Calculations on the (Sn_Si–Zn_Si) defect complex in diamond cubic silicon (charge state -1, total spin 1/2, approximate point group C3v) with DD-PBE0 on HSE06 geometries yield a N↑ − N↓ summed over all Si atoms of 0.59 electrons, a N↑ − N↓ summed over all Sn atoms of 0.27 electrons and a N↑ − N↓ summed over all Zn atoms of 0.14 electrons.
Calculations on Hf2Be17 [R-3m] with r2SCAN yield a lattice parameter a (hexagonal setting) of 7.467 angstrom and a cell dimension c referred to hexagonal axes of 10.898 angstrom.
Calculations on dissociative electron capture by gaseous C3H6 to give CH3CHCH + H⁻ (parent molecule: propene) with r²SCAN-D4//ωB97X-D3(BJ) (remark: not checked against measurements) yield a 0 K thermochemical limit for the reaction of 3.83 eV.
Calculations on a 5-layer stack of MoS2 in AbA CaC AbA CaC AbA stacking (sites lettered from the bottom, anions in capitals) with r²SCAN+rVV10 (remark: not checked against measurements) yield a calculated energy band gap of 1.1 eV.
Calculations on rs-GaN with 12.5 cation% Zn and 12.5 cation% Zr (fully relaxed, single Ga36Zn6Zr6N48 SQS) with r²SCAN+rVV10 yield an effective coordination number of gallium of 5.8, an average length of bonds to Ga of 2.116 angstrom, an effective coordination number of zirconium of 5.9, an average length of bonds to Zr of 2.189 angstrom, an effective coordination number of zinc of 5.8 and an average length of bonds to Zn of 2.199 angstrom.
Calculations on a shorted capacitor of tetragonal (P4mm) PbTiO3 (001) between SrO-ended SrRuO3(001) electrodes (17 cation planes thick, ending in TiO2, cubic perovskite SrRuO3 strained to fit the film, abrupt single-domain model, with Hf in place of all the outermost cations at its top interface, at the bottom electrode) with r²SCAN+rVV10 (remark: this method missed its lab check; sensitive to spin; a band edge is near the Fermi level in r2SCAN+rVV10, so carriers may spill into the film; carriers spilled into the film in r2SCAN+rVV10, so barriers and fields reflect a pinned band edge, not the interface; includes any change in the interface's bonding) yield an electron barrier change ΔΦ_n upon polarization switching (away from the electrode minus toward it) of 2.06 eV, a change in electron barrier height on polarisation reversal (away from the electrode minus towards it, rescaled to a thick film) of 3.17 eV and an effective screening length λ_eff of 0.153 angstrom.
Calculations on Rh on Ta's site in B-Ta2O5 [C2/c] with HSE06 (remark: this charge state isn't settled) yield a minimum Rh–O interatomic distance in charge state +3 of 1.76 angstrom, an off-center distance of the Rh dopant, charge state +3 of 0.15 angstrom, a minimum Rh–O interatomic distance in charge state +2 of 1.77 angstrom, an off-center distance of the Rh dopant, charge state +2 of 0.18 angstrom, a minimum Rh–O interatomic distance in charge state +1 of 1.76 angstrom and an off-center distance of the Rh dopant, charge state +1 of 0.14 angstrom.
With RPBE on rescaled r²SCAN geometries, we obtain for a freestanding 0.46-nm-diameter nanowire oriented along the [100] direction of tungsten disilicide [I4/mmm, tetragonal] (4 atoms per unit cell, composition W2Si2) (remark: the relaxation wasn't fully converged; functionals differ widely on its moments) an electronic density of states at the Fermi energy, N(E_F) of 0.727 states/(eV atom).
With B3LYP-D4/C-PCM, we obtain for the first transition state in the aqueous cleavage of the Si-Si bond of SiH-Si at a corner of a ten-atom cage cut from silicon and capped with H, as on a (111) face (a cluster model of silicon) by HF (3 further explicit waters, etchant at 1 mol/L, associative path; at this point: Si-F forms and 2 H transfers) a silicon–silicon separation along the bond to the leaving group of 2.345 angstrom, a magnitude of the unstable-mode frequency of 240 cm^-1, a Si-F distance (forming bond) of 1.967 angstrom and an entering group–reaction centre–leaving group angle of 88 degrees.
Calculations on ceria [Fm-3m, cubic] (CaF2-type, under pure shear stress on (001) along [110]) with r2SCAN (remark: not checked against measurements; approximate; only a few wavevectors were tested) yield a true stress at the onset of the first instability (soft phonon mode) of 9.50 GPa and an engineering shear strain at which the crystal first becomes unstable of 21.0 %.
With BEEF-vdW on rev-vdW-DF2 geometries, we obtain for an ordered monolayer of the thiol C11H24OS (R-SH → RS* + H*, R = 11-hydroxyundecyl, H* on a surface anion) on (001) face of bare monoclinic WO3 (remark: this kind of calculation missed its lab check; at one density or more, protons moved, so the layer isn't quite the equation's product) a packing density with the lower energy per molecule (1.84 vs. 3.69) of 3.69 molecules/nm².
With r²SCAN-D4//ωB97X-D3(BJ), we obtain for the gas-phase dissociative electron attachment e⁻ + RuBr(CO)3 → RuBr(CO)2⁻ + CO (remark: not checked against measurements) a 0 K thermochemical limit for the reaction of -1.39 eV.
With PBEsol, we obtain for interstitial O in a stack of amorphous HfO2 and amorphous SiO2 between TiN(001) electrodes with 1.7 more O per nm² (3.2 Å inside the electrode from interface 1 (with the amorphous HfO2), 8.6×10¹³ per cm²) (remark: one site in one model) an oxygen Bader charge of -1.11 e.
Calculations on a supported Cu_4 cluster on a single layer of MoTe2 (most favorable stacked or standing-up configuration) with r²SCAN+rVV10 yield a r_min(Cu-Cu) within the cluster of 2.28 angstrom, a shortest distance to a surface Te atom of 2.54 angstrom, an overall charge state of the cluster from Bader charge analysis of 0.17 e, a net spin magnetisation of the cluster by Hirshfeld partitioning of 0.0 μB and an E_adh, frozen free-cluster reference (positive = bound) of 2.96 eV.
Calculations on gas-phase AsHCl2 fragmenting into AsCl2 and atomic hydrogen with PBE0-D3(BJ)//ωB97X-D3(BJ) (remark: not checked against measurements) yield a bond cleavage energy at 0 K of 2.65 eV.
With transition-state theory on CCSD(T)//PBE0-D3(BJ), we obtain for the gas-phase reaction Zr(iBu)(NMe2)3 → ZrH(NMe2)3 + Me2C=CH2 (remark: not checked against measurements) a log10 of the high-pressure-limit unimolecular rate constant k∞ in s⁻¹ at 200 °C of -0.8, a log10 of the high-pressure-limit unimolecular rate constant k∞ in s⁻¹ at 300 °C of 1.6 and a log10 of the high-pressure-limit unimolecular rate constant k∞ in s⁻¹ at 400 °C of 3.4.